Simulation summary

Within DFT-r2SCAN, substitutional yttrium on the tantalum site (YTa) in trigonal TaSi$_{2}$ in No. 153 (1-in-9 replacement) is found to have an electronic DOS in a window of about ±0.4 eV centered on the Fermi energy of 0.254 states/eV per atom.
Within DFT-HSE06, tetragonal MgSc$_{7}$Rh$_{2}$Ag$_{6}$ in No. 107 is found to have an electronic DOS in a window of about ±0.4 eV centered on the Fermi energy of 0.537 states/eV per atom and a mixing enthalpy with respect to P4/mmm Sc$_{4}$RhAg$_{3}$ and P4/mmm Mg$_{4}$RhAg$_{3}$ of 6.660 meV atom⁻¹.
Substitutional scandium on the calcium site (ScCa) (10-fold site) in triclinic Ca$_{5}$Pt$_{2}$ in No. 2 (1-in-20 replacement) was studied in DFT-r2SCAN, where its electronic DOS in a window of about ±0.4 eV centered on the Fermi energy equals 0.574 states/eV per atom.
Within DFT-r2SCAN, substitutional manganese on the chromium site (MnCr) in cubic CrCu$_{7}$ in No. 225 (1-in-4 replacement) is found to have an electronic DOS in a window of about ±0.4 eV centered on the Fermi energy of 0.320 states/eV per atom, a spin polarization near the Fermi level of -12.97 %, a total spin magnetic moment of the cell of 17.01 μ_B and a max. atomic spin moment m$_{s}$ of 4.014 μ_B.
Within optB88-vdW, substitutional scandium on the aluminum site (ScAl) in trigonal Co$_{2}$AlSi$_{2}$ in No. 164 (1-in-9 replacement) is found to have an electronic DOS in a window of about ±0.4 eV centered on the Fermi energy of 0.348 states/eV per atom.
Substitutional potassium on the barium site (KBa) in hexagonal BaMgAu in No. 187 (1-in-8 replacement) was studied in r2SCAN+SOC, where its electronic DOS in a window of about ±0.4 eV centered on the Fermi energy equals 0.656 states/eV per atom.
Substitutional lutetium on the strontium site (LuSr) in monoclinic SrCaN$_{4}$ in No. 5 (1-in-4 replacement) was studied in DFT-PBEsol, where its electronic DOS in a window of about ±0.4 eV centered on the Fermi energy equals 0.420 states/eV per atom.
Substitutional manganese on the molybdenum site (MnMo) in tetragonal Ti$_{2}$Mo$_{2}$Rh in No. 139 (1-in-10 replacement) was studied in HSE12s, where its electronic DOS in a window of about ±0.4 eV centered on the Fermi energy equals 0.376 states/eV per atom.
Substitutional arsenic on the germanium site (AsGe) (5-fold site) in orthorhombic La$_{2}$ScRh$_{4}$Ge$_{3}$ in No. 21 (1-in-9 replacement) was studied in HSE12s, where its electronic DOS in a window of about ±0.4 eV centered on the Fermi energy equals 0.444 states/eV per atom.
A neutral Ag-on-Hf antisite in HfAgZn in P-62m (27-atom cell) was studied in DFT-PBEsol, where its electronic DOS in a window of about ±0.4 eV centered on the Fermi energy equals 0.568 states/eV per atom.
A neutral N interstitial in VMoPt4Si6 in Pm (24-atom cell) was studied in DFT-r2SCAN, where its electronic DOS in a window of about ±0.4 eV centered on the Fermi energy equals 0.205 states/eV per atom, its spin polarization near the Fermi level equals 6.03 %, its total spin magnetic moment of the cell equals 0.753 μ_B and its max. atomic spin moment m$_{s}$ equals 0.554 μ_B.
Within HSEsol, substitutional germanium on the tin site (GeSn) in rhombohedral CaPd$_{4}$In$_{2}$Sn in No. 166 (doped with 14.3% germanium) is found to have an electronic DOS in a window of about ±0.4 eV centered on the Fermi energy of 0.261 states/eV per atom.
A neutral hafnium vacancy defect (VHf) (site 3 of 3) in tetragonal MgHf$_{3}$Pd$_{4}$ in No. 123 (32-atom supercell) was studied in optB86b-vdW, where its electronic DOS in a window of about ±0.4 eV centered on the Fermi energy equals 0.726 states/eV per atom.
Neutral antisite carbon on the silicon sublattice (CSi) (next to 4 Si) in monoclinic Sn$_{3}$Si$_{4}$C$_{3}$ in No. 8 (30-atom supercell) was studied in DFT-PBEsol, where its electronic DOS in a window of about ±0.4 eV centered on the Fermi energy equals 0.262 states/eV per atom.
Substitutional rubidium on the barium site (RbBa) in hexagonal BaPtZn in No. 194 (1-in-8 replacement) was studied in r2SCAN+SOC (remark: doubtful), where its electronic DOS in a window of about ±0.4 eV centered on the Fermi energy equals 0.335 states/eV per atom.
tetragonal Cr$_{3}$Ni$_{12}$Zn in No. 123 was studied in r2SCAN+rVV10, where its electronic DOS in a window of about ±0.4 eV centered on the Fermi energy equals 1.092 states/eV per atom, its spin polarization near the Fermi level equals 28.43 % and its max. atomic spin moment m$_{s}$ equals 2.691 μ_B.
trigonal PtPbAsO$_{6}$ in No. 149 was studied in DFT-HSE06, where its electronic DOS in a window of about ±0.4 eV centered on the Fermi energy equals 0.230 states/eV per atom.
211 MAX phase Ti$_{2}$AlC was studied in DFT (LDA), where its electronic DOS in a window of about ±0.4 eV centered on the Fermi energy equals 0.413 states/eV per atom.
Hg substituting for Ga (site 2 of 2) in MgZrGa6 in P4/mmm (1 in 24) was studied in r2SCAN+SOC, where its electronic DOS in a window of about ±0.4 eV centered on the Fermi energy equals 0.342 states/eV per atom.
Within DFT-r2SCAN, substitutional cadmium on the palladium site (CdPd) in tetragonal RhPdGa in No. 107 (1-in-9 replacement) is found to have an electronic DOS in a window of about ±0.4 eV centered on the Fermi energy of 0.562 states/eV per atom.
Within DFT-PBEsol, substitutional tungsten on the titanium site (WTi) in monoclinic TiAg$_{4}$ in No. 12 (1-in-6 replacement) is found to have an electronic DOS in a window of about ±0.4 eV centered on the Fermi energy of 0.816 states/eV per atom.
A neutral selenium vacancy defect (VSe) (site 1 of 6) in trigonal Hf$_{3}$Zr$_{2}$Se$_{6}$Te$_{4}$ in No. 156 (45-atom supercell) was studied in HSEsol, where its electronic DOS in a window of about ±0.4 eV centered on the Fermi energy equals 0.262 states/eV per atom.
Within mBEEF, substitutional tellurium on the sulfur site (TeS) (next to 2 Ag and 2 As) in monoclinic Ag$_{2}$AsS$_{3}$ in No. 8 (1-in-15 replacement) is found to have an electronic DOS in a window of about ±0.4 eV centered on the Fermi energy of 0.230 states/eV per atom.
Within DFT-PBEsol, SnC in P2/m (remark: doubtful: it relaxed to a cell whose proportions differ from the given one's by over 8%) is found to have an electronic DOS in a window of about ±0.4 eV centered on the Fermi energy of 0.077 states/eV per atom.